1. low-density amorphous InGaZnO4 (5.24 g/cm³), O atom (neighbours Ga at 1.85 Å (which has 4 O), Ga at 1.93 Å (5 O), Zn at 2.12 Å (4 O), In at 2.25 Å (6 O); 3.6 Å from the defect) at an O vacancy (charge 0; the missing O was bonded to 2 In and 1 Ga; nearest metals In at 1.7 Å, In at 1.8 Å, Ga at 2.2 Å, Ga at 2.9 Å and In at 3.4 Å): DFT (r2SCAN) (remark: not checked against measurements; a learned potential made the glass; with the core hole its sign may differ) O 1s binding energy shift in the initial-state approximation, relative to the O mean in the pristine film -0.06 eV, initial-state O 1s core-level binding energy shift relative to the same atom in the defect-free structure -0.61 eV
2. uncovered (0001) face of ruthenium, band of the antisymmetric Ru-O stretch of O bonded to three Ru (2 modes per cell) at the reacting site after the step MoO2Cl2 → MoOCl2* + O*, cell area 1.0 nm²: rev-vdW-DF2 (remark: the product may have lower forms) average interatomic distance in the bonds that stretch 1.995 Å
3. C6H6-precovered Mo(110) (1.7 C6H6 per nm²) with adsorbed NH3, surface cell area 1.75 nm²: RPBE//rev-vdW-DF2 (remark: the same calculation in rev-vdW-DF2 missed its lab check on clean surfaces; the clean surface's cell may differ in width) change in adsorbate binding energy from the clean surface (positive = weakened, negative = strengthened) 0.47 eV
4. α-quartz SiO2, platinum interstitial (Pt_i), total spin moment of 1 μB in the -1 charge state and 0 μB in the -2 charge state, with a metastable structure in the -2 charge state: HISS (remark: one charge is never the lowest (negative U); this method missed its lab check) double acceptor level (-1/-2) above E_v 7.11 eV, double acceptor level (-1/-2) below E_c 1.87 eV
5. H-transfer step from adsorbed AlH2I to the Cu(111) surface, AlH2I* → AlHI* + H*: r²SCAN+rVV10//rev-vdW-DF2 (remark: the same calculation in rev-vdW-DF2 missed its lab check) activation energy from the adsorbed reactant 0.08 eV, transition-state energy referenced to the vapor-phase reactant -2.39 eV
6. antipolar orthorhombic (Pbca) HfO2 with Si on 6.25% of the cation sites, clamped to the polar phase's (111) plane at -2% biaxial strain, in its own lowest orientation, one quasi-random Hf30Si2O64 cell: DFT (LDA) (remark: not checked against measurements) calculated energy gap (counting any defect levels) 3.83 eV
7. substrate-free HfO2 film 8 cation layers thick, cut parallel to the (100) plane of the tetragonal P42/nmc crystal, Miller indices referred to a 3.6 × 3.6 × 5.2 Å cell, 1 H2O adsorbed per 37 Å² surface cell on each side: r²SCAN+rVV10 (remark: not checked against measurements; it may have no barrier to the lower form; sensitive to the arrangement of H; only metastable) average M–O_3c bond length at the higher-vacuum-level surface 2.08 Å, mean net atomic charge from Bader analysis for oxygen bonded to 3 cations at the surface with the higher vacuum energy level -1.31 e, average cation–OH bond length for OH coordinated to 1 cation on the higher-vacuum-level face 1.95 Å, mean Bader charge on OH coordinated to 1 cation on the higher-vacuum-level side -0.63 e
8. a-SiOC (9 at.% C, H-free, Si42C10O64 supercell), reaction Si-O + H2 → Si-H + H-O of one molecule with one Si-O bond, mean from a sample of 3 typical bonds: PBE0-D3(BJ) on r²SCAN+rVV10 geometries (remark: the same calculation in r2SCAN+rVV10 missed its lab check on reaction energies; the glass is a bond-switching model; at some sites the attacked bond doesn't fully break) product-state energy with the free molecule plus empty glass as the zero of energy (negative = more stable) 1.46 eV